DFT results

Y6Rh5Pt (Cmmm) by r2SCAN meta-GGA => interband ε2 (3 eV) 9.5, interband ε2 (5 eV) 8.7
SrNi4Ga2 (I4/mcm) by r2SCAN meta-GGA => interband ε2 (3 eV) 9.0, interband ε2 (5 eV) 5.9
SrPtAgGa2 (P4/nmm) by r2SCAN meta-GGA => interband ε2 (0.5 eV) 74, interband ε2 (0.75 eV) 53, interband ε2 (1 eV) 37, interband ε2 (1.25 eV) 29, interband ε2 (1.5 eV) 21, interband ε2 (2 eV) 13
Ba2PdO2F2 (I4/mmm) by r2SCAN meta-GGA => interband ε2 (3 eV) 2.0, interband ε2 (5 eV) 1.6
NiRh2Se4 (C2/m) by r2SCAN meta-GGA => interband ε2 (3 eV) 12, interband ε2 (5 eV) 6.7
Ta4Mo3Cr (P4/mmm) by r2SCAN meta-GGA => interband ε2 (3 eV) 21, interband ε2 (5 eV) 18
LuRu2Si2 (I4/mmm) by r2SCAN meta-GGA => interband ε2 (3 eV) 10, interband ε2 (5 eV) 8.3
Rh2PdZn9 (P4/mmm) by r2SCAN meta-GGA => interband ε2 (0.5 eV) 101, interband ε2 (0.75 eV) 64, interband ε2 (1 eV) 28, interband ε2 (1.25 eV) 17, interband ε2 (1.5 eV) 9.0, interband ε2 (2 eV) 6.6
YPt5Ge (P4/mmm) by r2SCAN meta-GGA => interband ε2 (0.5 eV) 5.2, interband ε2 (0.75 eV) 15, interband ε2 (1 eV) 17, interband ε2 (1.25 eV) 22, interband ε2 (1.5 eV) 26, interband ε2 (2 eV) 32
TiAu6Al2 (Fmmm) by r2SCAN meta-GGA => interband ε2 (3 eV) 17, interband ε2 (5 eV) 7.6
Ti2Ta3B6 (Cmmm) by r2SCAN meta-GGA => interband ε2 (3 eV) 16, interband ε2 (5 eV) 11
Sc4Ga5Al (P4/m) by r2SCAN meta-GGA => interband ε2 (3 eV) 13, interband ε2 (5 eV) 11